Computed values

| compound | symmetry | method | enthalpy of formation [eV atom⁻¹] |
|---|---|---|---|
| TaAlCo3Cu | R3m, rhombohedral | PBEsol | -0.2 |
| Sc4CSeS | Imma, orthorhombic | MACE-MPA-0 (machine-learned potential) | -1.2 |